First-principles data

When fluorine substituting for oxygen in amorphous indium gallium zinc oxide (In:Ga:Zn = 1:1:2) (mean over sites) is calculated with DD-PBE0 (remark: a learned potential made the glass; not checked against measurements), the Fermi level, counted upwards from the conduction band minimum, at which the ion takes two electrons and parts into a neutral O vacancy and a distant ion (charge +1) is -0.10 eV.
When the dissociation of adsorbed MoO$_{2}$F$_{2}$ into adsorbed MoO$_{2}$F and F on Al-precovered Mo(110) (14.3 Al atoms per nm²) (1.12 nm² cell) is calculated with RPBE//rev-vdW-DF2, the energy of the transition state relative to the gas-phase reactant is -1.81 eV and the energy of the transition state less that on the clean surface, both relative to the gas is 0.22 eV.
We ran PBE0-D3(BJ)/SMD//B3LYP-D4 on Si–C bond cleavage in the SiC or SiCO cluster model Si(OH)F$_{2}$-CH$_{2}$SiH$_{3}$ by H$_{3}$PO$_{4}$ in aqueous solution (3 further explicit waters, etchant at 1 mol/L, associative path) (remark: this method missed its lab check) and found that its Gibbs energy of the reactant complex relative to the separated reactants (25 °C) is 11.3 kJ/mol, its Gibbs energy of the first transition state relative to the separated reactants (Si-O forms, 25 °C) is 38.7 kJ/mol, its Gibbs energy of the intermediate relative to the separated reactants (adduct, 25 °C) is 32.6 kJ/mol, its Gibbs energy of the second transition state relative to the separated reactants (Si-C breaks and 2 H transfers, 25 °C) is 156.8 kJ/mol and its Gibbs energy of the product complex relative to the separated reactants (25 °C) is -50.3 kJ/mol.
When a Ga atom (bonded to 1 O at 1.89 Å and 3 N at 1.89 to 1.95 Å; bonded to the added O; 1.5 Å into the GaN from the interface at the N face (000-1) of GaN) at an N dangling bond (backed by three Ga) with O in place of the N (charge 0; 1.1 Å into the GaN from the interface at the N face (000-1) of GaN) in a stack of GaN capped with SiO$_{2}$ on its polar surfaces is calculated with r2SCAN ΔSCF on HSE06 geometries (remark: atoms' shifts narrowly missed their lab check; one small model of the interface), the core-level Ga 2p binding-energy shift (relative to the same atom without the defect) is 0.20 eV.
We ran HISS on S$_\text{O}$–v$_\text{Ga}$ in β-gallia (C2/m) (on the Ga site with 4 O neighbours at a mean 1.84 Å and the O site with 3 Ga neighbours at a mean 1.91 Å, net spin 0 μB at charge -1 and 1 μB at charge -2, in a metastable form at charge -1) (remark: the same atoms are lower as another defect; one charge is never the lowest (negative U)) and found that its mass-weighted displacement ΔQ between the charge states (-1/-2) is 5.47 amu^½ Å and its largest displacement of an atom between the charge states (-1/-2) is 0.81 Å.
We ran DD-PBE0 on HSE06 geometries on F on O's site next to a vacancy of La in hexagonal La2O3 (P-3m1) (charge -3, spin 1/2, on the O site with 4 La at a mean 2.39 Å, about Cs symmetry, nucleus: La with 6 O at 2.38 to 2.73 Å and 1 F at 2.48 Å, with the most spin, mean of 2 alike) (remark: hardly checked against measurements for such a metal; the orbital term is left out, and may be large; the isotropic part lacks core polarization) and found that its isotropic ¹³⁹La hyperfine coupling a is -6.85 MHz and its axial ¹³⁹La hyperfine coupling b (A∥ = a + 2b) is 5.85 MHz.
We ran r2SCAN+rVV10 on the band of the Si-O stretch of OH bonded to Si (mixed with the bend of OH bonded to Si; motion of the slab's own bonds; the higher in wavenumber of 2 such; one mode per cell) at the reacting site after the step H2O(g) → OH* + H* (at the two atoms of one dimer (bare Si and bare Ge)) on otherwise H-passivated Si(001)-(2×1) surface (2.4 nm² cell) (remark: not checked against measurements; the product may have lower forms) and found that its infrared intensity (per cell, field normal to the surface) is 0.4 km/mol.
We ran PBE0-D3(BJ)/SMD//B3LYP-D4 on the rupture of the silicon-silicon bond in SiH(OSiH$_{3}$)(SiH$_{3}$)-SiH$_{3}$ (a molecular model of native oxide on Si) on attack by the NH$_{2}$O⁻ ion in water (3 further explicit waters, etchant at 1 mol/L, associative path) (remark: this method missed its lab check; the change with temperature is unreliable) and found that its log10 of the Eyring rate per bond in s⁻¹ (80 °C, 1 mol/L of etchant) is 4.2.
We ran LAK on r2SCAN geometries on a Ga atom (bonded to 4 O; 3.64 Å from the defect) at an O vacancy with two H 3.5 and 4.1 Å away (charge 0; as two H on metals; the missing O was bonded to 1 In and 2 Ga; the metals nearest to the vacant site are Ga at 2.0 Å, In at 2.0 Å, Ga at 2.3 Å, In at 3.0 Å and In at 3.5 Å) in a-InGaO (In:Ga = 1:2) (remark: such values missed their lab check; a learned potential made the glass) and found that its quadrupole coupling C_Q of ⁷¹Ga is -19.6 MHz.
When the reaction O-GaCl2* + H → O-GaCl* + HCl (ligand's removal by a hydrogen atom; following O-H* + GaCl3 → O-GaCl2* + HCl; the grafted Ga is bonded to one O and one OH of the surface) on α-cristobalite SiO$_{2}$(101) with single silanols (one OH per surface Si) at 4.9 per nm² (1.63 nm² cell) is calculated with rev-vdW-DF2//r2SCAN+rVV10 (remark: not checked against measurements), the activation barrier (from the adsorbed state) is 0.16 eV, the transition-state energy (relative to the separated reactants) is 0.07 eV, the reverse barrier (from the adsorbed products) is 0.76 eV and the overall barrier (largest rise from any state to a later one, desorption included) is 0.37 eV.
We ran ωB97X-D3(BJ) on gas-phase GeH$_{4}$ activation by Ir(acac)(CO) via oxidative addition to form IrH(GeH$_{3}$)(acac)(CO) (acac: acetylacetonate) and found that its reaction entropy at 298 K and 1 bar is -139.6 J/(mol K) and its zero-point contribution to the reaction enthalpy is 8.2 kJ/mol.
We ran r2SCAN+rVV10//rev-vdW-DF2 on NH$_{3}$ on the (111) face of rhodium precovered by N,N′-dimethylacetamidinate at 2.5 per nm² (1.57 nm² cell, Me-amd: N,N'-dimethylacetamidinate) (remark: the same calculation in rev-vdW-DF2 missed its lab check on clean surfaces; the slab's lower magnetic state isn't used) and found that its adsorption energy (negative if bound) is -0.98 eV.